[GGA-PBEsol] zinc tungstate (space group P2/c), +2.4% strain along the [001] axis, no transverse cell relaxation (remark: without LO-TO splitting): maximum zone-center phonon frequency (no LO-TO splitting) = 868 cm-1 [experimental value: unstrained ZnWO4 (wolframite, P2/c): highest zone-centre phonon 906.9 cm⁻¹ (298 K, highest Raman-active mode, Ag; infrared modes not listed, Raman spectroscopy)]
[SevenNet-0 (machine-learned potential)] Ga4AlAsSb4 (space group R3m): lowest optical phonon frequency at Γ (imaginary shown as negative) = 30.15 cm-1